First-principles data

| crystal | functional | remark | result |
|---|---|---|---|
| amorphous Al0.5Ta0.5O1.22N0.52 on 4H-SiC | dielectric-dependent PBE0 | a learned potential made the glass | calculated insulator gap 4.478 eV |
| P63/mmc LaSeF(0001) on Cmc21 K2Se3(110) | r2SCAN+rVV10 | - | work of separation 0.63 J/m²; shortest distance across 2.74 Å; interface dipole -0.26 eV |
| Ru$_{3}$W deposited on a-HfO$_{2}$ | r2SCAN with HSE06 band edges | a learned potential made the glass; doubtful | hole barrier 3.542 eV |
| ScSi/Si(111) Schottky junction, with F segregated at the interface | r2SCAN with HSE06 band edges | this method failed its lab check | electron barrier 0.39 eV; hole barrier 0.73 eV |
| Sn(100)–BN(0001) (layered boron nitride type) interface | r2SCAN+rVV10 with HSE06 band edges | - | electron barrier 2.84 eV |
| hexagonal NbN(10$\bar{1}$0)/LiRhO$_{2}$(10$\bar{1}$4) | r2SCAN+rVV10 | this method failed a lab check: work of separation | work of separation 3.05 J/m² |
| Pt3Pb on GaN(000-1) | r2SCAN | - | interface energy 0.59 J/m² |
| interface of Ge with Si$_{0.5}$Ge$_{0.46875}$Sn$_{0.03125}$, pseudomorphic on Ge(110) | HSE06+SOC | - | electron barrier from the first layer into the second -0.118 eV; hole barrier from the first layer into the second 0.295 eV; calculated first layer's gap 0.716 eV; calculated second layer's gap 0.894 eV |
| Ni$_{3}$Si/GaAs(100) Schottky junction | r2SCAN | - | interface energy 1.15 J/m² |
| MoO$_{3}$(100) contacted by BaPd(111) | r2SCAN+rVV10 with HSE06 band edges | this method failed a lab check: a barrier's change between two metals on one substrate | electron barrier 0.18 eV; hole barrier 3.03 eV |
| amorphous Al0.9Ti0.1O1.55 on monolayer WS2 | r2SCAN with hybrid band edges | a learned potential made the glass; this method failed its lab check | electron barrier 1.70 eV; hole barrier 3.183 eV |
| Au(001)–X1 oxyorthosilicate-type La$_{2}$SiO$_{5}$(100) interface | r2SCAN+rVV10 with HSE06 band edges | - | electron barrier 3.66 eV |
| Ba on AlGaN2(10-10) | r2SCAN | - | interface energy 0.66 J/m² |
| a-Dy$_{0.8}$Si$_{0.2}$O$_{1.6}$/InP interface | dielectric-dependent PBE0 | a learned potential made the glass; this method failed its lab check; 4f levels left out | calculated insulator gap 6.121 eV |
| La in Cu at 900 K | r2SCAN | - | free energy of segregation to grain boundaries -1.853 eV; segregation energy at the deepest site -2.425 eV; volume added per dissolved atom 22.437 Å³ |
| interface of La$_{0.5}$Bi$_{0.5}$Al$_{0.75}$Sc$_{0.25}$O$_{3}$ with LaAlO$_{3}$, pseudomorphic on La$_{0.5}$Bi$_{0.5}$Al$_{0.75}$Sc$_{0.25}$O$_{3}$(001) | a dielectric-dependent hybrid+SOC | - | hole barrier from the first layer into the second 0.293 eV; calculated first layer's gap 3.940 eV; calculated second layer's gap 5.487 eV |